Computed values

Crystal & Symmetry & System & Theory & Remark & a$_{iso}$(²⁷Al) [MHz] & ²⁷Al anisotropic hyperfine constant b (A∥ = a + 2b) [MHz] \\
\hline
alpha-Al2O3 & R-3c & N on O's site next to Zr on Al's site, charge -1, spin 1/2, about C1 symmetry, nucleus: Al with 6 O at 1.81 to 1.99 Å, 3.58 Å from the atom with the most spin & DD-PBE0 on HSE06 geometries & the isotropic part lacks core polarization & 13.9 & 0.76 \\
wurtzite AlN & P63mc & B on Al's site next to Ga on Al's site, charge +1, spin 1/2, about C1 symmetry, nucleus: Al with 4 N at 1.86 to 1.88 Å, 1.88 Å from the atom with the most spin, the higher in isotropic coupling's size of 2 such & r²SCAN on HSE06 geometries & the isotropic part lacks core polarization & -29.0 & 0.95 \\